DFT results

We ran PET-OMat-S (machine-learned potential) on Mo2WCo3AlGe2 in Pm (remark: without LO-TO splitting) and found that its highest optical phonon frequency at Γ is 399 cm^-1.
When ordered Mg0.4Zn0.6Se in Imm2 is calculated with SevenNet-0+D3(BJ) (machine-learned potential) (remark: without LO-TO splitting), the highest optical phonon frequency at Γ is 280 cm^-1.
When IrGe2 in Fm-3m is calculated with BEEF-vdW (remark: without LO-TO splitting), the highest optical phonon frequency at Γ is 169 cm^-1.
When ordered In0.25Ga0.25Al0.5N in P3m1 is calculated with GGA-PBEsol (remark: without LO-TO splitting), the highest optical phonon frequency at Γ is 761 cm^-1.